sodium hexachlorohafnate (Na2HfCl6) in R-3 | r²SCAN+rVV10 | volume per atom 25.3 Å³ per atom